Computed values

We ran RPBE on rescaled r2SCAN geometries on a free-standing 0.62 nm thick (111) film of Cu (Fm-3m) (3 atomic layers, with 9 H atoms/nm² adsorbed in an ordered layer on the top face) (remark: not checked against measurements) and found that its energy of adsorption per hydrogen atom from 1/2 H2, negative when bound, neglecting zero-point vibrations is -0.04 eV.